First-principles data

Compound & Symmetry & System & Method & Total net spin on aluminum atoms [electrons] & Total net spin on iron atoms [electrons] & Total net spin on oxygen atoms [electrons] \\
\hline
α-Al$_{2}$O$_{3}$ & R$\bar{3}$c, no. 167 & interstitial iron (Fe$_{\mathrm{i}}$), spin-1/2 center with charge +3 and approximate inversion symmetry (C$_{i}$) & r²SCAN on HSE06 geometries & 0.00 & 0.93 & 0.06 \\